Simulation summary

cubic PSc4Se3 (space group Pm-3m), +2% biaxial strain in (111), no Poisson relaxation; PET-OMAD-S (machine-learned potential); energy difference ΔE with respect to the unstrained lattice 10.12 meV atom⁻¹; ⟨σ∥⟩ (tension positive) 4.048 GPa
rhombohedral As2GaIn4Sb3 (space group R3m); HSE; D(E) averaged from about 0.2 eV below to about 0.2 eV above EF 0.020 states/eV per atom
Heusler Pd2SnTi (space group Fm-3m); TPSS; V/N 16.5 Å^3/atom
tetragonal InOSe2Y (space group P4/nmm); r²SCAN; V/N 21.2 Å^3/atom
monoclinic La2NaO3S3Ta (space group Pc); r²SCAN+D3(BJ)-ATM (remark: doubtful: it includes the strain energy of another functional's geometry); formation enthalpy -2.64 eV atom⁻¹
monoclinic sodium scandium bismuth sulfide Na2ScBiS4 (space group P2/m); r²SCAN+D3(BJ)-ATM; ε(0) 20.7
monoclinic AsCa3F3 (space group P21/m); RS-DDH; calculated band gap 2.12 eV
rhombohedral strontium scandium oxide Sr3Sc4O9 (space group R-3); r²SCAN; min. optical phonon freq. at Γ (imag. as negative) -122.8 1/cm
CaGa2S4 (space group Cccm); r²SCAN; average ε∞ 5.165; zero-frequency electronic refractive index (directional average) 2.273
orthorhombic BeS2Se2Zn3 (space group Cmm2), +1% biaxial strain in (001), no Poisson relaxation; r²SCAN; ε(0) 9.0
SrAlSiN3 (space group P21); r²SCAN; formation enthalpy -1.47 eV atom⁻¹
tetragonal Ba2CaAl intermetallic (space group P4mm); HSE; min. optical phonon freq. at Γ (imag. as negative) 32.46 1/cm
orthorhombic AcAg2BSe4 (space group I222); r²SCAN; V/N 23.0 Å^3/atom
Cr3Si-type Mo3Sn, biaxial ε∥ = -1%, (001) plane; r²SCAN (remark: without LO-TO splitting); maximum zone-center phonon frequency (no LO-TO splitting) 254 1/cm
tetragonal silicon(IV) sulfide; GLLB-SC; calculated band gap 5.35 eV
rhombohedral cadmium mercury zinc sulfide Cd2HgZnS4 (space group R3m), uniaxial ε_[1-100] = +3%, ε⊥ = 0; GW (G0W0@r²SCAN); calculated band gap 1.38 eV
orthorhombic BrCl5Cs2Pb2 (space group Amm2); GGA-PBEsol; average ε∞ 4.024; zero-frequency electronic refractive index (directional average) 2.006
half-Heusler VCoSn (space group F-43m); GGA-PBEsol; shear modulus (VRH average) 60.52 GPa; isotropic Young's modulus in the Voigt–Reuss–Hill (VRH) scheme 161.8 GPa; elastic stiffness c11 283.6 GPa; elastic stiffness c12 106.7 GPa; elastic stiffness c44 46.74 GPa
1T-HfSe2 (space group P-3m1), -3.6% biaxial strain in the (0001) plane; r²SCAN+D3(BJ)+SOC; V/N 23.7 Å^3/atom
monoclinic Sn2O3 (ditin trioxide) (space group C2/m); LMBJ; calculated Eg (direct) 2.473 eV
rhombohedral calcium magnesium selenide CaMgSe2 (space group R-3m); r²SCAN; electron effective mass 0.43 m_e
tetragonal strontium nickel silicide SrNiSi (space group P4/nmm), biaxial ε∥ = -0.5%, (001) plane; GGA-PBEsol; V/N 22.4 Å^3/atom
trigonal cadmium mercury zinc selenide CdHgZnSe3 (space group P3m1); HSE; calculated Eg (direct) 0.914 eV
rhombohedral Ca4HIP2 (space group R-3m); GGA-PBEsol; directionally averaged hole effective mass (harmonic mean) 0.866 m_e; shear modulus (VRH average) 19.87 GPa; isotropic Young's modulus in the Voigt–Reuss–Hill (VRH) scheme 49.69 GPa; elastic stiffness c11 74.36 GPa; elastic stiffness c12 28.58 GPa